First-principles data

K2PdS2 in Pbam, (100) surface, 13.6 Å film / LDA (remark: doubtful: it includes the strain energy of another functional's geometry) / surface energy 0.56 J/m2